1. ZnHgSSe (R3m, #160), in the CdHgSSe lattice: DFT (PBEsol) lowest zone-centre optic mode frequency (negative when imaginary) 38.91 cm-1
2. MgSnN2 (P3m1, #156), under 12 GPa pressure: DFT (PBEsol) lowest zone-centre optic mode frequency (negative when imaginary) 117.2 cm-1
3. Pb2FeH6 (Fm-3m): DFT (PBE) lowest zone-centre optic mode frequency (negative when imaginary) 66.02 cm-1
4. Hf3W3Al2C4 (P3m1, #156): PET-OMat-S (machine-learned potential) lowest zone-centre optic mode frequency (negative when imaginary) 46.55 cm-1
5. YTaReZn (F-43m, #216): MACE-MPA-0 (machine-learned potential) lowest zone-centre optic mode frequency (negative when imaginary) 99.39 cm-1
6. KLaO2 (R-3m, #166), +1.2% biaxial strain parallel to (10-10): DFT-LDA lowest zone-centre optic mode frequency (negative when imaginary) 87.09 cm-1
7. Sn3TeSe5 (P31m, #157): PET-MAD-S 1.6 (machine-learned potential) lowest zone-centre optic mode frequency (negative when imaginary) 56.76 cm-1
8. AuInSe2, isolated sheet: PET-OMAD-S (machine-learned potential) lowest zone-centre optic mode frequency (negative when imaginary) 20.21 cm-1
9. Na2TaNbO6 (R3, #146), +0.75% biaxial strain parallel to (0001): DFT (PBE) lowest zone-centre optic mode frequency (negative when imaginary) 134.1 cm-1
10. Pb4SSeTe2 (C2/m, #12): PET-OMat-S (machine-learned potential) lowest zone-centre optic mode frequency (negative when imaginary) 16.16 cm-1
11. AgCrS2 (R3m, #160): r2SCAN meta-GGA lowest zone-centre optic mode frequency (negative when imaginary) 31.04 cm-1
12. WS2 (P63/mmc), -2% biaxial strain in the (0001) plane: PBE+D3(BJ) lowest zone-centre optic mode frequency (negative when imaginary) 30.69 cm-1, mean electronic dielectric constant ε_∞ 11.55; vs measured: unstrained WS2 (3R, R3m): electronic permittivity 19 (in the basal plane, 298 K, derived from reflectance at 0.83 um)
13. BaAu2Se2 (I4/mmm, #139): WC lowest zone-centre optic mode frequency (negative when imaginary) -31.63 cm-1
14. WMoS4 (P-6m2), +1.5% biaxial strain in the (0001) plane: GFN1-xTB (tight binding) (remark: doubtful: it relaxed to a cell whose proportions differ from the given one's by over 8%) lowest zone-centre optic mode frequency (negative when imaginary) 22.26 cm-1
15. ordered CdS0.75Te0.25 (P3m1, #156), (0001)-plane biaxial strain: -3.6%, cell clamped out of plane: r2SCAN meta-GGA lowest zone-centre optic mode frequency (negative when imaginary) 14.44 cm-1
16. TaS2, isolated sheet: CHGNet 0.3.0 (machine-learned potential) lowest zone-centre optic mode frequency (negative when imaginary) 150.4 cm-1
17. ordered WTe0.5Se1.5, isolated sheet: optB88-vdW lowest zone-centre optic mode frequency (negative when imaginary) 86.16 cm-1
18. InScN2 (P4/mmm): DFT (PBE) lowest zone-centre optic mode frequency (negative when imaginary) 145.9 cm-1
19. La2TiFeO6 (Fm-3m, #225): PET-OMat-S (machine-learned potential) lowest zone-centre optic mode frequency (negative when imaginary) -217.0 cm-1
20. WC-type MoC: RPBE lowest zone-centre optic mode frequency (negative when imaginary) 516.3 cm-1
21. wurtzite InAs: DFT (PBEsol) lowest zone-centre optic mode frequency (negative when imaginary) 36.87 cm-1
22. hexagonal La2O3 (P-3m1): DFT (PBE) lowest zone-centre optic mode frequency (negative when imaginary) 97.80 cm-1, mean electronic dielectric constant ε_∞ 4.737, directionally averaged long-wavelength refractive index 2.177, refractive index difference n_e − n_o -0.028; vs measured: electronic permittivity 4 (refractive index squared), refractive index 1.89 (at 2000 nm)
23. HgCdSTe (P3m1, #156), uniaxial strain ∥ [11-20]: +1.5%: DFT (PBEsol) lowest zone-centre optic mode frequency (negative when imaginary) 23.98 cm-1
24. IrO2, sheet, +0.5% biaxial strain in its plane: vdW-DF lowest zone-centre optic mode frequency (negative when imaginary) 397.7 cm-1